First-principles data

Crystal & Symmetry & Case & Functional & Remark & Surface formation energy [J m⁻²] \\
\hline
PdTe2 (palladium ditelluride) & No. 205 & (0 0 1) face, 13.5-Å-thick slab & GGA-PBEsol & doubtful: it includes the strain energy of another functional's geometry & 0.46 \\
MnS2 (manganese disulfide) & No. 205 & (0 0 1) face, 8.2-Å-thick slab & GGA-PBEsol & doubtful & 1.09 \\
BeZn2S2Te & Imm2 & (010) surface, 5.9 Å film & GGA-PBEsol & doubtful: it includes the strain energy of another functional's geometry & 0.63 \\
TaW3(0 1 0) surface & No. 65 & 4.5-Å-thick slab & PET-OMat-S (machine-learned potential) & - & 2.88 \\
Si3C(11-20) surface & No. 160 & 6.6-Å-thick slab & Tersoff (force field) & - & 1.41 \\
ordered Hg0.5Zn0.5Te(11-20) surface & No. 156 & 6.7-Å-thick slab & GGA-PBEsol & - & 0.20 \\
HfZrCrN3 & I4mm & (110) surface, 9.0 Å film & GGA-PBE & - & 1.17 \\
In3Ga2As5 & Cm & (11-20) surface, 8.4 Å film & WC & doubtful: it includes the strain energy of another functional's geometry & 0.54 \\